DFT results

MoP2 (molybdenum diphosphide) (space group Cmc2_1), (100) in-plane biaxial strain of +2%; vdW-DF3-opt1; density of states within about 0.2 eV of the Fermi level 0.166 states/eV per atom; energy relative to the unstrained cell 13.95 meV/atom; mean in-plane stress, positive in tension 7.398 GPa
YAu2Sn (space group I4/mmm); vdW-DF2; density of states within about 0.2 eV of the Fermi level 0.397 states/eV per atom; mean Fermi velocity 8.893 10⁵ m/s